Simulation summary

Crystal & Method & Remark & Result \\
\hline
pseudomorphic rhenium on gold (100) & DFT (PBEsol) & the same calculation in r2SCAN+rVV10 missed its lab check on wetting & formation energy per atom of monolayer 1 relative to the unstrained bulk metal (negative = wetting) 2.66 eV; ΔEf (ML 2) per atom vs. unstrained bulk metal -0.83 eV; ΔEf (ML 3) per atom vs. unstrained bulk metal 0.66 eV; difference in surface energy between the 1 ML-covered and clean substrate, film atoms referenced to the bulk metal 5.11 J m-2; −E_ads per atom for the first monolayer, relative to free atoms (positive = bound) 6.13 eV; energy per atom to bury the first monolayer beneath the top substrate layer -1.24 eV \\
pseudomorphic Pd on Rh(110) & DFT (PBEsol) & the same calculation in r2SCAN+rVV10 missed its lab check on wetting & formation energy per atom of monolayer 1 relative to the unstrained bulk metal (negative = wetting) -0.38 eV; ΔEf (ML 2) per atom vs. unstrained bulk metal -0.08 eV; ΔEf (ML 3) per atom vs. unstrained bulk metal 0.06 eV; difference in surface energy between the 1 ML-covered and clean substrate, film atoms referenced to the bulk metal -0.61 J m-2; −E_ads per atom for the first monolayer, relative to free atoms (positive = bound) 4.83 eV; energy per atom to bury the first monolayer beneath the top substrate layer 0.61 eV \\
pseudomorphic titanium on aluminum (110) & RPBE & the same calculation in r2SCAN+rVV10 missed its lab check on wetting & formation energy per atom of monolayer 1 relative to the unstrained bulk metal (negative = wetting) 0.33 eV; ΔEf (ML 2) per atom vs. unstrained bulk metal -0.12 eV; ΔEf (ML 3) per atom vs. unstrained bulk metal 0.05 eV; difference in surface energy between the 1 ML-covered and clean substrate, film atoms referenced to the bulk metal 0.45 J m-2; −E_ads per atom for the first monolayer, relative to free atoms (positive = bound) 4.48 eV; energy per atom to bury the first monolayer beneath the top substrate layer -1.01 eV \\
pseudomorphic platinum on a bare TiC (100) surface & DFT (PBEsol) & the same calculation in r2SCAN+rVV10 missed its lab check on wetting & formation energy per atom of monolayer 1 relative to the unstrained bulk metal (negative = wetting) 0.33 eV; ΔEf (ML 2) per atom vs. unstrained bulk metal 0.01 eV; ΔEf (ML 3) per atom vs. unstrained bulk metal 0.18 eV; difference in surface energy between the 1 ML-covered and clean substrate, film atoms referenced to the bulk metal 0.57 J m-2 \\
pseudomorphic iridium on zirconium (0001) & r2SCAN+rVV10 & this method missed its lab check on wetting; the slab's magnetism may be an artefact & formation energy per atom of monolayer 1 relative to the unstrained bulk metal (negative = wetting) -0.18 eV; ΔEf (ML 2) per atom vs. unstrained bulk metal 1.94 eV; ΔEf (ML 3) per atom vs. unstrained bulk metal 0.70 eV; difference in surface energy between the 1 ML-covered and clean substrate, film atoms referenced to the bulk metal -0.31 J m-2; −E_ads per atom for the first monolayer, relative to free atoms (positive = bound) 7.75 eV; energy per atom to bury the first monolayer beneath the top substrate layer -0.64 eV \\
pseudomorphic Os on Hf(0001) & DFT (PBEsol) & the same calculation in r2SCAN+rVV10 missed its lab check on wetting & formation energy per atom of monolayer 1 relative to the unstrained bulk metal (negative = wetting) 0.77 eV; ΔEf (ML 2) per atom vs. unstrained bulk metal 1.83 eV; ΔEf (ML 3) per atom vs. unstrained bulk metal 0.96 eV; difference in surface energy between the 1 ML-covered and clean substrate, film atoms referenced to the bulk metal 1.42 J m-2; −E_ads per atom for the first monolayer, relative to free atoms (positive = bound) 8.69 eV; energy per atom to bury the first monolayer beneath the top substrate layer -0.64 eV \\
pseudomorphic Nb on bare θ-TaN(0001), ending in Ta & RPBE & the same calculation in r2SCAN+rVV10 missed its lab check on wetting & formation energy per atom of monolayer 1 relative to the unstrained bulk metal (negative = wetting) -0.20 eV; ΔEf (ML 2) per atom vs. unstrained bulk metal 0.14 eV; ΔEf (ML 3) per atom vs. unstrained bulk metal 0.11 eV; difference in surface energy between the 1 ML-covered and clean substrate, film atoms referenced to the bulk metal -0.43 J m-2; −E_ads per atom for the first monolayer, relative to free atoms (positive = bound) 6.59 eV \\
pseudomorphic Fe on Pt(110) & RPBE & the same calculation in r2SCAN+rVV10 missed its lab check on wetting & formation energy per atom of monolayer 1 relative to the unstrained bulk metal (negative = wetting) -0.49 eV; ΔEf (ML 2) per atom vs. unstrained bulk metal 0.62 eV; ΔEf (ML 3) per atom vs. unstrained bulk metal -0.08 eV; difference in surface energy between the 1 ML-covered and clean substrate, film atoms referenced to the bulk metal -0.70 J m-2; −E_ads per atom for the first monolayer, relative to free atoms (positive = bound) 4.76 eV; energy per atom to bury the first monolayer beneath the top substrate layer -0.10 eV \\
pseudomorphic zinc on gold (111) & RPBE & the same calculation in r2SCAN+rVV10 missed its lab check on wetting & formation energy per atom of monolayer 1 relative to the unstrained bulk metal (negative = wetting) -0.05 eV; ΔEf (ML 2) per atom vs. unstrained bulk metal -0.03 eV; ΔEf (ML 3) per atom vs. unstrained bulk metal -0.02 eV; difference in surface energy between the 1 ML-covered and clean substrate, film atoms referenced to the bulk metal -0.11 J m-2; −E_ads per atom for the first monolayer, relative to free atoms (positive = bound) 0.79 eV; energy per atom to bury the first monolayer beneath the top substrate layer -0.31 eV \\
pseudomorphic tungsten on rhodium (100) & r2SCAN+rVV10 & this method missed its lab check on wetting & formation energy per atom of monolayer 1 relative to the unstrained bulk metal (negative = wetting) 0.57 eV; ΔEf (ML 2) per atom vs. unstrained bulk metal 0.07 eV; ΔEf (ML 3) per atom vs. unstrained bulk metal 0.50 eV; difference in surface energy between the 1 ML-covered and clean substrate, film atoms referenced to the bulk metal 1.28 J m-2; −E_ads per atom for the first monolayer, relative to free atoms (positive = bound) 7.78 eV; energy per atom to bury the first monolayer beneath the top substrate layer -1.21 eV \\
pseudomorphic molybdenum on gold (100) & RPBE & the same calculation in r2SCAN+rVV10 missed its lab check on wetting & formation energy per atom of monolayer 1 relative to the unstrained bulk metal (negative = wetting) 1.94 eV; ΔEf (ML 2) per atom vs. unstrained bulk metal -0.31 eV; ΔEf (ML 3) per atom vs. unstrained bulk metal 0.54 eV; difference in surface energy between the 1 ML-covered and clean substrate, film atoms referenced to the bulk metal 3.53 J m-2; −E_ads per atom for the first monolayer, relative to free atoms (positive = bound) 3.71 eV; energy per atom to bury the first monolayer beneath the top substrate layer -1.25 eV \\
pseudomorphic gold on rhodium (111) & RPBE & the same calculation in r2SCAN+rVV10 missed its lab check on wetting & formation energy per atom of monolayer 1 relative to the unstrained bulk metal (negative = wetting) -0.27 eV; ΔEf (ML 2) per atom vs. unstrained bulk metal 0.07 eV; difference in surface energy between the 1 ML-covered and clean substrate, film atoms referenced to the bulk metal -0.67 J m-2; −E_ads per atom for the first monolayer, relative to free atoms (positive = bound) 2.73 eV; energy per atom to bury the first monolayer beneath the top substrate layer 0.83 eV \\
Ta grown pseudomorphically on TiN(111), with O filling all sites of the next N layer & r2SCAN+rVV10 & this method missed its lab check on wetting; an idealized termination & formation energy per atom of monolayer 1 relative to the unstrained bulk metal (negative = wetting) 1.45 eV; ΔEf (ML 2) per atom vs. unstrained bulk metal 0.00 eV; ΔEf (ML 3) per atom vs. unstrained bulk metal 0.06 eV; difference in surface energy between the 1 ML-covered and clean substrate, film atoms referenced to the bulk metal 3.02 J m-2; −E_ads per atom for the first monolayer, relative to free atoms (positive = bound) 6.85 eV \\
pseudomorphic Zn on bare MgO(100) & r2SCAN+rVV10 & this method missed its lab check on wetting & formation energy per atom of monolayer 1 relative to the unstrained bulk metal (negative = wetting) 0.80 eV; ΔEf (ML 2) per atom vs. unstrained bulk metal 0.13 eV; ΔEf (ML 3) per atom vs. unstrained bulk metal 0.11 eV; difference in surface energy between the 1 ML-covered and clean substrate, film atoms referenced to the bulk metal 1.46 J m-2; −E_ads per atom for the first monolayer, relative to free atoms (positive = bound) 0.88 eV \\
pseudomorphic Au on Ir(111) & r2SCAN+rVV10 & this method missed its lab check on wetting & formation energy per atom of monolayer 1 relative to the unstrained bulk metal (negative = wetting) -0.27 eV; ΔEf (ML 2) per atom vs. unstrained bulk metal 0.02 eV; ΔEf (ML 3) per atom vs. unstrained bulk metal 0.10 eV; difference in surface energy between the 1 ML-covered and clean substrate, film atoms referenced to the bulk metal -0.68 J m-2; −E_ads per atom for the first monolayer, relative to free atoms (positive = bound) 4.09 eV; energy per atom to bury the first monolayer beneath the top substrate layer 1.10 eV \\
pseudomorphic Mg/ML-WSe2, where ML denotes a single layer of WSe2 & DFT (PBEsol) & the same calculation in r2SCAN+rVV10 missed its lab check on wetting & formation energy per atom of monolayer 1 relative to the unstrained bulk metal (negative = wetting) 0.46 eV; ΔEf (ML 2) per atom vs. unstrained bulk metal 0.07 eV; ΔEf (ML 3) per atom vs. unstrained bulk metal 0.03 eV; difference in surface energy between the 1 ML-covered and clean substrate, film atoms referenced to the bulk metal 0.80 J m-2; −E_ads per atom for the first monolayer, relative to free atoms (positive = bound) 1.25 eV \\